| compound | space group | case | method | remark | result |
|---|---|---|---|---|---|
| Mg2Al2S5 | P-3m1 | Al_i center | r²SCAN+rVV10 with HSE06 band edges | further charges may be stable | transition level above valence band (+3/+1) 1.45 eV; transition level below conduction band (+3/+1) 1.48 eV |
| zinc-blende BeSe | F-43m | H_i center | r²SCAN with HSE06 band edges | - | transition level above valence band (+1/-1) 1.67 eV; transition level below conduction band (+1/-1) 1.82 eV |
| TeO2 | C2/c | O_i center | HSE | further charges may be stable | transition level above valence band (0/-2) 2.12 eV; transition level below conduction band (0/-2) 1.65 eV |
| α-quartz SiO2 | P3221 | C on O's site next to interstitial Na | PBE0 | C_O–Na_i(+3) may not be converged; C_O–Na_i(+2) may not be converged; the host may rearrange around C_O–Na_i(+3) | transition level above valence band (+3/+2) 1.29 eV |
| Ca6GaN5 | P63/mcm | Si_Ga center | HSE | - | transition level above valence band (+1/0) 1.60 eV; transition level below conduction band (+1/0) 0.03 eV |
| Ca(OH)Cl | P63mc | Mn_Ca center | r²SCAN with HSE06 band edges | - | transition level above valence band (+2/+1) 1.18 eV; transition level below conduction band (+2/+1) 5.71 eV; transition level above valence band (+1/0) 2.15 eV; transition level below conduction band (+1/0) 4.74 eV; transition level above valence band (0/-3) 6.44 eV; transition level below conduction band (0/-3) 0.45 eV |
| CaSn2F6 | P-1 | H_i center | DD-RSH-CAM | - | transition level above valence band (+1/-1) 3.63 eV; transition level below conduction band (+1/-1) 2.03 eV |
| brownmillerite Sr2In2O5 | Ima2 | Sm on Sr's site | r²SCAN with HSE06 band edges | 4f levels left out | transition level above valence band (+1/0) 2.28 eV; transition level below conduction band (+1/0) 0.03 eV |